Al<sub>3</sub>CoTi<sub>2</sub> (space group R-3m, #166), under 8 GPa by DFT-r2SCAN (remark: without LO-TO splitting) → highest phonon wavenumber at q = 0 (without LO–TO splitting) 591 cm-1
V7Cr (space group I4/mmm) by PET-OMat-S (machine-learned potential) (remark: without LO-TO splitting) → highest phonon wavenumber at q = 0 (without LO–TO splitting) 275 cm-1
MgBe2ZnS4 (space group P-42m), +2% biaxial strain in the (001) plane by DFT-HSE06 (remark: without LO-TO splitting) → highest phonon wavenumber at q = 0 (without LO–TO splitting) 548 cm-1
ZnSrO<sub>2</sub> (space group R-3m, #166), +2% isotropic strain within the (10-10) plane by PBEsol+U (remark: without LO-TO splitting) → highest phonon wavenumber at q = 0 (without LO–TO splitting) 731 cm-1
Al<sub>3</sub>InP<sub>4</sub> (space group Pmm2, #25) by SevenNet-l3i5 (machine-learned potential) (remark: without LO-TO splitting) → highest phonon wavenumber at q = 0 (without LO–TO splitting) 401 cm-1
W3Ta8Mo (space group Immm) by DFT-r2SCAN (remark: without LO-TO splitting) → highest phonon wavenumber at q = 0 (without LO–TO splitting) 217 cm-1
Zn<sub>4</sub>MgS<sub>3</sub>Se<sub>2</sub> (space group R3m, #160), +2.4% [1-100] uniaxial strain by DFT-r2SCAN (remark: without LO-TO splitting) → highest phonon wavenumber at q = 0 (without LO–TO splitting) 382 cm-1
Cu<sub>3</sub>V (space group Fm-3m, #225) by DFT-HSE06 (remark: without LO-TO splitting) → highest phonon wavenumber at q = 0 (without LO–TO splitting) 264 cm-1